## Ga3AlN4 (Cm), neutral Ga vacancy (site 2 of 3), 32-atom cell
HSE06 results
calculated HOMO-LUMO energy gap ΔE_HL: 1.269 eV
cell spin magnetic moment: 3 μB
max. atomic spin moment m_s: 0.587 μB

## Ni3Mn, slab cut parallel to the (111) plane, around 8 angstroms thick, outermost nickel swapped out for cobalt
WC results
work function φ: 4.93 eV

## Ga2Fe6C (P4/mmm, #123)
LAK results
average DOS within approximately ±0.4 eV of the Fermi level: 0.589 states/eV per atom
spin polarization near E_F: -38.45 %
max. atomic spin moment m_s: 2.749 μB

## Zn6Hg4Te5SSe4 (Pm, #6)
Stillinger-Weber (force field) results
shear modulus (VRH average): 20.57 GPa
Young's modulus E in the Hill approximation: 55.30 GPa
maximum zone-centre phonon frequency ω_max of the modelled cell: 403.4 cm^-1
mixing energy relative to Hg2Zn3S3Se2 and Hg2Zn3Te3Se2 in the R3m structure: 4.058 meV atom⁻¹